Simulation summary

| Formula | Symmetry | Case | Method | Remark | Result |
|---|---|---|---|---|---|
| single Ni-for-Pt substitution 1.0 Å under the terminating Si plane of PtSi(011) | - | axes b < a < c | r2SCAN+rVV10 on rescaled rev-vdW-DF2 geometries | the same calculation in rev-vdW-DF2 missed its lab check on pure metals | substitutional incorporation energy of Ni from its ferromagnetic elemental solid, with the displaced Pt placed in solid Pt 0.67 eV; energy of the impurity at this site relative to the same kind of site 4.0 Å deep (negative means more stable here) 0.25 eV |
| gas-phase dissociation AlMe2(NH2) → AlMe(NH2) + CH3 | - | - | ωB97M-V//ωB97X-D3(BJ) | not checked against measurements | dissociation energy at 0 K 3.70 eV |
| LaF3(0001) slab | - | reaction La* + F* + Hhfac(g) → La(hfac)* + HF(g) at a top La atom (originally bonded to 9 F), 1.33 nm² cell | r2SCAN+rVV10 | not checked against measurements | ΔE of ligand uptake -0.35 eV |
| interstitial hydrogen near the interface between amorphous Al2O3 and the underlying amorphous In3GaZn2O8 | - | 0.2 Å into the amorphous Al2O3 from interface 2, bonded to 1 O at charge +1, bonded to 1 Ga at charge -1 | TASK | one site in one model; one charge is only metastable; the same calculation in HSE06 missed its lab check | thermodynamic charge-state transition energy (+1/-1) measured from the valence band top of amorphous In3GaZn2O8 2.55 eV |
| θ-TaN | P-6m2 | - | DFT-PBEsol | not checked against measurements | (ρ₀λ)_a, constant mean free path 154 ×10⁻¹⁶ Ω m²; ρ₀λ product along c (constant mean free path approximation) 270 ×10⁻¹⁶ Ω m²; ρλ averaged over directions at constant λ 180 ×10⁻¹⁶ Ω m² |
| reaction acac* → CH3C(O)CHC(CH2)O* + H* on Sc/Si-terminated ScSi(010) (axes c < a < b) | - | acac: acetylacetonate | optB88-vdW//rev-vdW-DF2 | the same calculation in rev-vdW-DF2 missed its lab check; the program warned about an electronic state | Ea from the adsorbed reactant 0.60 eV |
| a parallel bilayer of PtS2 on H-MoTe2 in AbA CaB stacking | - | sites lettered from the bottom, anions in capitals, strained to a common lattice | HSE06-D3(BJ) on r2SCAN+rVV10 geometries | not checked against measurements; sensitive to the layer spacing, which this method didn't relax | energy measured from the AbA BcA registry 36.93 meV per unit cell |
| gaseous GeHMe2 | - | name: hydridodimethylgermanium | B2GP-PLYP-D3(BJ)//ωB97X-D3(BJ) | not checked against measurements | vertical ionization energy 7.64 eV; AIE 6.70 eV; vertical first electron affinity 0.51 eV; adiabatic electron affinity (EA_a) 1.20 eV; anion VDE 1.74 eV |
| Pca2₁ ZrO2 with Si on 12.5% of cation sites, the dopants filling neighbouring cation planes one after another along a | - | stress-free, Zr28Si4O64 cell, single domain, axis 1 the long one and 3 along the polarization as counted from fluorite | DFT (LDA) | not checked against measurements | C11 346 GPa; C22 374 GPa; C33 377 GPa; C23 142 GPa; C13 144 GPa; C12 162 GPa |
| amorphous mixed oxide of indium, gallium and zinc in the atomic proportions 3:2:1 | - | Ga atom (neighbours O at 1.77, 1.85, 1.87 and 1.89 Å; nearest metal Zn at 2.78 Å; 3.78 Å from the defect) at interstitial H (charge +1; as a hydroxyl; nearest metals In at 2.4 Å, In at 2.6 Å, Ga at 2.6 Å, Ga at 2.6 Å and Zn at 2.7 Å) | DFT (r2SCAN) | not checked against measurements; a learned potential made the glass; without the cell's charged background, about 0.2 eV higher per unit of positive charge; with the core hole its sign may differ | initial-state Ga 1s core-level binding energy shift relative to the Ga average in the defect-free film 0.29 eV; initial-state Ga 1s core-level binding energy shift relative to the same atom in the defect-free structure 0.49 eV |
| gas-phase dissociative electron attachment e⁻ + APTES → Si(OEt)3 + NH2CH2CH2CH2⁻ | - | parent molecule: (3-aminopropyl)triethoxysilane | B2GP-PLYP-D3(BJ)//ωB97X-D3(BJ) | not checked against measurements | thermochemical threshold at 0 K 3.84 eV |
| two-atom system of uncharged Mg and Sc in free space | - | lowest electronic state found, head-on collision, by centre-of-mass energy | scalar-relativistic CCSD(T) | not checked against measurements; less sure, as one determinant describes the pair poorly | classical turning point at 1 eV 2.557 Å; classical turning point at 100 eV 0.910 Å |